Al₂S₂IBr (Cm, No. 8) / r2SCAN+D3(BJ) / lowest q = 0 optical phonon frequency ν_opt (minus sign if imaginary) 38.84 cm-1
Si₆C₃Sn₂Ge (Fmm2, No. 42) / PBEsol / highest zone-center phonon frequency of the computed cell 695.9 cm-1 / mixing energy relative to Si₂CSn and Si₂CGe in the Fmm2 structure -0.058 meV per atom